First-principles data

Crystal & Space group & System & Method & Remark & Ionization potential [eV] \\
\hline
NaIBr2 & P63/mmc & (11-20) surface, 9.2 Å film & DFT-PBEsol & - & 5.9 \\
Al$_2$S$_3$ & - & 2D form & r2SCAN+rVV10 & - & 7.2 \\
Ca$_4$FeO$_5$ & I4/m, no. 87 & (100)-oriented surface, 14.7 Å thick layer & DFT (r2SCAN) & - & 1.7 \\
Sn$_2$PtS$_4$Se$_2$ & - & neutral Sn monovacancy (next to 3 S and 3 Se) in a sheet, cell size N$_{atoms}$ = 27 & hybrid DFT (HSE06) & doubtful & 6.5 \\
GaB2As2Sb & Imm2 & (100) surface, 7.1 Å film & DFT (LDA) & - & 4.8 \\
1T-SnSSe & - & 2D form, 1 ML & HSE06@PBE & doubtful & 6.8 \\
ordered GaAs$_{0.5}$Sb$_{0.5}$ & Pmn2$_1$, no. 31 & (100)-oriented surface, 4.2 Å thick layer & DFT (r2SCAN) & - & 5.2 \\
SrPbSe$_2$ & P4/mmm, no. 123 & (110)-oriented surface, 12.3 Å thick layer & HISS+SOC & - & 4.6 \\
Cs$_2$PtF$_6$ & P$\bar{3}$m1, no. 164 & (11$\bar{2}$0)-oriented surface, 9.3 Å thick layer & DFT (LDA) & - & 6.2 \\
Ba$_2$Cu$_2$O$_3$ & C2/m, no. 12 & (100)-oriented surface, 19.4 Å thick layer & SG4 & - & 3.3 \\
AgHg$_2$InS$_4$ & Cm, no. 8 & (010)-oriented surface, 8.2 Å thick layer & DFT-PBEsol & - & 5.6 \\
ordered Ga$_{0.2}$Al$_{0.8}$N & I$\bar{4}$, no. 82 & (100)-oriented surface, 13.9 Å thick layer & PBEsol+D3(BJ) & - & 5.8 \\
SrH2S2 & P-3m1 & sheet, 4 layers & HSE06+D3 & - & 6.0 \\
InGa$_5$Te$_3$Se$_3$ & - & 2D form & r2SCAN+D3(BJ)-ATM & doubtful & 5.4 \\
Ca$_3$Ga$_2$Ge$_4$ & C2/m, no. 12 & (010)-oriented surface, 4.1 Å thick layer & hybrid DFT (HSE06) & - & 3.9 \\
ordered K$_{0.5}$Na$_{0.5}$TlO & Cm, no. 8 & (010)-oriented surface, 5.3 Å thick layer & DFT-PBEsol & - & 3.4 \\
K$_2$NaScF$_6$ & - & (100) slab, ca. 12 Å thick, outermost fluorine exchanged for hydrogen & hybrid DFT (HSE06) & - & 5.5 \\
BaAgSbSe$_3$ & P2$_1$/m, no. 11 & (001)-oriented surface, 9.0 Å thick layer & HISS+SOC & - & 6.0 \\
GaAlS$_2$Se & Cm, no. 8 & (010)-oriented surface, 7.5 Å thick layer & WC & - & 5.8 \\
MgSnN2 & I-42d & (110) surface, 5.1 Å film & DFT (r2SCAN) & - & 5.0 \\
ordered In$_{0.2}$Al$_{0.8}$P$_{0.2}$As$_{0.8}$ & Cm, no. 8 & (010)-oriented surface, 8.1 Å thick layer & optB86b-vdW & - & 5.5 \\
HfSn$_2$PtSe$_8$ & - & 2D form & r2SCAN+D3(BJ)-ATM & - & 6.0 \\
Bi$_3$InSb$_2$Te$_9$ & - & neutral Te monovacancy (site 2 of 9) in a sheet, cell size N$_{atoms}$ = 30 & MS1 & doubtful & 4.6 \\
Pt$_3$NiO$_8$ & - & 2D form & HISS & - & 9.4 \\